{"compound": "Ti2Pd2GeSi", "space_group": "R3m, rhombohedral", "system": "+1.2% equibiaxial strain in (0001)", "method": "HSE06", "computed smallest direct gap [eV]": 1.604}
{"compound": "strontium metavanadate (SrV2O6)", "space_group": "C2/m, monoclinic", "system": "(010) plane strained biaxially by +2.4%, remaining dimensions unchanged", "method": "r2SCAN0", "computed smallest direct gap [eV]": 5.352}
{"compound": "gallium oxide (Ga2O3)", "space_group": "R-3, rhombohedral", "system": "same cell size and shape as Al2O3", "method": "HSE06", "computed smallest direct gap [eV]": 6.101, "experimental value": "unstrained Ga2O3 (β, C2/m): smallest direct gap = 4.9 eV (ARPES)"}
{"compound": "HgCd3S2Te2", "space_group": "P3m1, trigonal", "system": "same cell size and shape as HgZn3S2Te2", "method": "HSEsol", "computed smallest direct gap [eV]": 0.539}
{"compound": "ilmenite cadmium metastannate", "system": "+2.4% equibiaxial strain in (10-10)", "method": "HSE06", "computed smallest direct gap [eV]": 2.652, "experimental value": "unstrained CdSnO3 (ilmenite, R-3): band gap = 3.07 eV"}
{"compound": "ZnAlPS", "space_group": "R3m, rhombohedral", "system": "+1% equibiaxial strain in (10-10)", "method": "LAK", "computed smallest direct gap [eV]": 3.008}
{"compound": "La4N2S3", "space_group": "C2/c, monoclinic", "system": "uniaxial [010] strain of +3%", "method": "r²SCAN", "computed smallest direct gap [eV]": 2.087}
{"compound": "MgHg2Te3", "space_group": "Imm2, orthorhombic", "system": "pressurized to 4 GPa", "method": "GW (G0W0 from HSE06)", "computed smallest direct gap [eV]": 1.541}